Simulation summary

Crystal, Space group, Case, Theory, Calculated bandgap [eV], measured
trimagnesium diphosphide, "C2/m, No. 12", "(001) biaxial strain, ε_∥ = -2.4%, ε_⊥ = 0", HSE06, 2.1, unstrained Mg3P2 (Ia-3): band gap 1.6 eV (approximate value)
HfTi₂PdNi₃P₄, "Pm, No. 6", -2% equibiaxial strain in (001), HSE06, 0.0, -